## tetragonal BiOBr in No. 129
r2SCAN+rVV10 results
remark: without LO-TO splitting
highest optical phonon frequency at Γ: 472 cm-1